Computed values

With DFT (r2SCAN), we obtain for Ta₂Nb₃Mo₃ (Immm) a plasma frequency of 6.57 eV, a rms Fermi velocity of 6.09 ×10⁵ m/s, a resistivity times mean free path of 7.49 ×10⁻¹⁶ Ω m², a lowest plasma frequency of 5.51 eV, a highest plasma frequency of 7.49 eV and a resistivity times mean free path along best axis of 5.92 ×10⁻¹⁶ Ω m².

With DFT (r2SCAN), we obtain for BaPtZnSn₂ (P4/nmm) a plasma frequency of 4.61 eV, a rms Fermi velocity of 7.42 ×10⁵ m/s, a resistivity times mean free path of 17.6 ×10⁻¹⁶ Ω m², a lowest plasma frequency of 3.35 eV, a highest plasma frequency of 5.13 eV and a resistivity times mean free path along best axis of 14.1 ×10⁻¹⁶ Ω m².

Calculations on Ni₂Cu₃Au₄ (C2/m) with DFT (r2SCAN) yield a plasma frequency of 5.92 eV, a rms Fermi velocity of 6.51 ×10⁵ m/s, a resistivity times mean free path of 9.47 ×10⁻¹⁶ Ω m², a lowest plasma frequency of 5.83 eV, a highest plasma frequency of 6.01 eV and a resistivity times mean free path along best axis of 9.28 ×10⁻¹⁶ Ω m².

With DFT (r2SCAN), we obtain for Mg₃Pt₁₂Bi (P4/mmm) a plasma frequency of 3.98 eV, a rms Fermi velocity of 3.61 ×10⁵ m/s, a resistivity times mean free path of 12.5 ×10⁻¹⁶ Ω m², a lowest plasma frequency of 2.91 eV, a highest plasma frequency of 4.42 eV and a resistivity times mean free path along best axis of 10.3 ×10⁻¹⁶ Ω m².

Calculations on BaAgGa₂Sn (Imm2) with DFT (r2SCAN) yield a plasma frequency of 4.58 eV, a rms Fermi velocity of 7.13 ×10⁵ m/s, a resistivity times mean free path of 17.8 ×10⁻¹⁶ Ω m², a lowest plasma frequency of 3.57 eV, a highest plasma frequency of 5.36 eV and a resistivity times mean free path along best axis of 13.3 ×10⁻¹⁶ Ω m².

Calculations on Zr₄Ir₂In₅ (P2/m) with DFT (r2SCAN) yield a plasma frequency of 3.40 eV, a rms Fermi velocity of 5.20 ×10⁵ m/s, a resistivity times mean free path of 23.2 ×10⁻¹⁶ Ω m², a lowest plasma frequency of 2.13 eV, a highest plasma frequency of 4.55 eV and a resistivity times mean free path along best axis of 13.7 ×10⁻¹⁶ Ω m².

Calculations on Y2Au4Zn3 (Cmce) with DFT (r2SCAN) yield a plasma frequency of 3.53 eV, a rms Fermi velocity of 4.41 ×10⁵ m/s, a resistivity times mean free path of 18.9 ×10⁻¹⁶ Ω m², a lowest plasma frequency of 3.26 eV, a highest plasma frequency of 3.96 eV and a resistivity times mean free path along best axis of 16.0 ×10⁻¹⁶ Ω m².

With DFT (r2SCAN), we obtain for Ba3Pd2Zn4 (C2/m) a plasma frequency of 3.16 eV, a rms Fermi velocity of 4.11 ×10⁵ m/s, a resistivity times mean free path of 22.5 ×10⁻¹⁶ Ω m², a lowest plasma frequency of 2.29 eV, a highest plasma frequency of 3.76 eV and a resistivity times mean free path along best axis of 17.9 ×10⁻¹⁶ Ω m².

With r2SCAN+U, we obtain for Ba₃Mn₂ScO₉ (P6₃/mmc) a plasma frequency of 0.87 eV, a rms Fermi velocity of 1.04 ×10⁵ m/s, a resistivity times mean free path of 72.8 ×10⁻¹⁶ Ω m², a lowest plasma frequency of 0.86 eV, a highest plasma frequency of 0.88 eV and a resistivity times mean free path along best axis of 72.6 ×10⁻¹⁶ Ω m².

Calculations on Sc₆Rh₅Ir (Cmmm) with DFT (r2SCAN) yield a plasma frequency of 3.96 eV, a rms Fermi velocity of 5.95 ×10⁵ m/s, a resistivity times mean free path of 20.4 ×10⁻¹⁶ Ω m², a lowest plasma frequency of 3.87 eV, a highest plasma frequency of 4.00 eV and a resistivity times mean free path along best axis of 19.8 ×10⁻¹⁶ Ω m².

Calculations on Sc5TiIr6 (Immm) with DFT (r2SCAN) yield a plasma frequency of 4.45 eV, a rms Fermi velocity of 4.65 ×10⁵ m/s, a resistivity times mean free path of 12.8 ×10⁻¹⁶ Ω m², a lowest plasma frequency of 2.61 eV, a highest plasma frequency of 5.23 eV and a resistivity times mean free path along best axis of 9.30 ×10⁻¹⁶ Ω m².

With DFT (r2SCAN), we obtain for Ba₃Au₄Ga₂ (C2/m) a plasma frequency of 3.43 eV, a rms Fermi velocity of 4.61 ×10⁵ m/s, a resistivity times mean free path of 21.3 ×10⁻¹⁶ Ω m², a lowest plasma frequency of 2.94 eV, a highest plasma frequency of 3.90 eV and a resistivity times mean free path along best axis of 18.5 ×10⁻¹⁶ Ω m².